First-principles data

Within r2SCAN with HSE06 band edges, interstitial K in ZrO2 (space group Pca21) (in the growth that favours it most, with chemical potentials relative to the elements of -0.1 eV for K) (remark: a lower state may be missing; not checked against measurements) is found to have a formation energy with Fermi level at valence band top (charge +1) of 2.54 eV and a formation energy with Fermi level in mid gap of 5.29 eV.